Simulation summary

[r2SCAN+rVV10] cubic Ir(100)/tetragonal FeGa3(001) interface (remark: this method failed a lab check: work of separation): ideal work of separation (W_sep) = 4.57 J/m^2
[r2SCAN+rVV10] monoclinic Al2Ge2O7(11-1)/cubic AlP(110) interface: ideal work of separation (W_sep) = 1.13 J/m^2, minimum atom–atom distance between film and substrate = 1.80 Å, interface dipole potential step ΔV = 0.20 eV
[r2SCAN+rVV10] cubic MgS(100)/cubic HfO2(111) interface: ideal work of separation (W_sep) = 0.58 J/m^2, minimum atom–atom distance between film and substrate = 2.02 Å, interface dipole potential step ΔV = -0.06 eV
[r2SCAN+rVV10] rhombohedral Y2C(10-14)/chalcopyrite MgGeP2(101) interface (remark: this method failed a lab check: work of separation): ideal work of separation (W_sep) = 2.18 J/m^2
[r2SCAN+rVV10] tetragonal BaO2(001)/cubic InP(100) interface: ideal work of separation (W_sep) = 0.48 J/m^2, minimum atom–atom distance between film and substrate = 2.43 Å, interface dipole potential step ΔV = -0.98 eV
[r2SCAN+rVV10] hexagonal Ru(10-10)/hexagonal MnBi(10-11) interface: ideal work of separation (W_sep) = 3.34 J/m^2, minimum atom–atom distance between film and substrate = 2.33 Å, work function difference (film minus the substrate) = 1.21 eV
[r2SCAN+rVV10] cubic ThN(100)/hexagonal TaB2(0001) interface: ideal work of separation (W_sep) = 3.40 J/m^2, minimum atom–atom distance between film and substrate = 2.74 Å, work function difference (film minus the substrate) = -3.96 eV
[r2SCAN+rVV10] orthorhombic KAuO2(001)/C-type Gd2O3(110) interface: ideal work of separation (W_sep) = 0.47 J/m^2, minimum atom–atom distance between film and substrate = 2.36 Å, interface dipole potential step ΔV = -2.42 eV
[r2SCAN+rVV10] C2/m TiO(20-1) on F-43m ZnTe(110) (remark: this method failed a lab check: work of separation): ideal work of separation (W_sep) = 1.04 J/m^2
[r2SCAN+rVV10] Cmc21 Bi2GeO5(110) on Pna21 BiInO3(100): ideal work of separation (W_sep) = 1.25 J/m^2, minimum atom–atom distance between film and substrate = 2.09 Å, interface dipole potential step ΔV = -1.28 eV
[r2SCAN+rVV10] tetragonal AlInP2(112) [zincblende (110)]/orthorhombic Bi2MoO6(100) interface: ideal work of separation (W_sep) = 1.22 J/m^2, minimum atom–atom distance between film and substrate = 1.80 Å, interface dipole potential step ΔV = 0.10 eV
[r2SCAN+rVV10] tetragonal Mo5Si3(100)/tetragonal MoB(001) interface: ideal work of separation (W_sep) = 4.38 J/m^2, minimum atom–atom distance between film and substrate = 1.98 Å, work function difference (film minus the substrate) = -0.07 eV
[r2SCAN+rVV10] tetragonal Si3Ge(112) [diamond structure (110)]/tetragonal AlInP2(112) [zincblende (110)] interface: ideal work of adhesion = 2.41 J/m^2, d_min across the interface = 2.29 Å, interfacial dipole shift = 0.32 eV
[r2SCAN+rVV10] InSe(0001) (P6_3/mmc)/orthorhombic GdAlO3(110) interface: ideal work of separation (W_sep) = 0.34 J/m^2, minimum atom–atom distance between film and substrate = 3.04 Å, interface dipole potential step ΔV = -0.08 eV
[r2SCAN+rVV10] I-42d AgInTe2(001) on P-4m2 HgCdTe2(001) [zincblende (100)]: ideal work of adhesion = 1.37 J/m^2, d_min across the interface = 2.78 Å, interfacial dipole shift = -0.07 eV
[r2SCAN+rVV10] Pm-3m VRh3(100) on Cmcm Gd3NbO7(010) (remark: this method failed a lab check: work of separation): ideal work of separation (W_sep) = 1.61 J/m^2